Compound & Space group & Case & Functional & Remark & Result \\
\hline
clean Si0.75Ge0.25(001)-2×1 & - & band of the Ge-H stretch of GeH3 bonded to Si (one mode per cell) at the reacting site after the step GeH4(g) → GeH3* + H* (at the two atoms of one dimer (bare Si and bare Si)), computational cell 2.4 nm² in area & PBEsol & the product may have lower forms & harmonic wavenumber 2080 cm-1 \\
reaction [Al(H$_2$O)$_6$]³⁺ ⇌ [Al(OH)(H$_2$O)$_5$]²⁺ + H⁺ in aqueous solution & - & - & LC-ωPBE-D3(BJ)/SMD//B3LYP-D4 with no outer waters and a literature proton hydration energy & the same calculation in ωB97M-V/SMD missed its lab check; the method's mean absolute error on like measurements is 4.1 log units & pKa at 25 °C 0.0 \\
solid Al(C12H22N3)(Me)2 (C12H22N3 has SMILES CN(C)Cc1ccc(CNC(C)(C)C)[n-]1) & - & molecular solid, P21/c, 4 f.u. per primitive cell & r2SCAN+rVV10//rev-vdW-DF2 & the same calculation in rev-vdW-DF2 missed its lab check on differences between like compounds & static sublimation energy (no vibrations) 132.2 kJ/mol; sublimation enthalpy at 298 K (estimated as the static energy minus 2RT) 127.3 kJ/mol \\
Ru(0001) surface, no adsorbates or surface termination groups & - & reaction MoCl4* → MoCl3* + Cl* (further dissociation; following MoCl5 → MoCl4* + Cl*; the grafted Mo is bonded to one Ru of the surface), slab model with a 1.01 nm² lateral cell & RPBE//r2SCAN+rVV10 & not checked against measurements; other bonds change too & reaction energy -0.46 eV \\
indium gallium zinc oxide (InGaZnO$_4$) & #10 & Se incorporated on the O sublattice (Se$_{O}$), Ga and Zn ordered in rows, charge +1, spin 1/2, on the O site with 2 Ga and 2 Zn at a mean 2.03 Å, about Cs symmetry, nucleus: O with 2 Ga at 1.88 Å and 1 Zn at 2.03 Å, 2.92 Å from the atom with the most spin & HSE06 & this charge is never the stable one & net p spin on the atom (in its PAW sphere) 0.037 electrons \\
gas-phase ion-pair formation e⁻ + Ir(C5Me5)(C2H4) → Ir(C2H4)⁺ + C5Me5⁻ + e⁻ & - & - & B2GP-PLYP-D3(BJ)//ωB97X-D3(BJ) & not checked against measurements & thermochemical threshold energy at 0 K 10.74 eV \\
borophosphosilicate glass with three B and two P to 14 Si (modelled as Si28B6P4O75) & - & reaction P=O + NH3 → P(NH2)-OH of one molecule with one P=O bond, at one 1.45 Å bond picked as typical, with the attacked P bonded to O at 1.45, O at 1.56, O at 1.56 and O at 1.58 Å, and the double bond's O to 1 P, before the molecule comes & r2SCAN+rVV10 & the glass is a bond-switching model & Bader charge of the attacked P 3.77 e; Bader charge of the double bond's O -1.46 e \\
the gas-phase dissociative electron attachment e⁻ + RhMeF2 → RhMeF + F⁻ & - & - & B2GP-PLYP-D3(BJ)//ωB97X-D3(BJ) & not checked against measurements & thermochemical threshold energy at 0 K 0.62 eV \\